Simulation summary

Compound; Symmetry; Theory; Energy above the convex hull [meV atom⁻¹]; Cohesive energy [eV atom⁻¹]; D_calc [g/cc]; E_form (SOC) [eV atom⁻¹]
C9H21Bi; Pc; r2SCAN+rVV10; 105; 4.02; 2.10; -0.109